cubic NbO (No. 221)
functional: r2SCAN
density of states within about 0.2 eV of the Fermi level: 0.333 states/eV per atom